Computed values

formula, space group, method, average interband ε₂ between 800 and 2500 nm
ZnIrBa3, P2_1/m, r2SCAN+rVV10, 24
Al6PtY, P4/mmm, r²SCAN, 38
SnCu2Sc2, P4/mbm, r²SCAN, 31
Sc8CTe4Se3, R-3m, r²SCAN, 19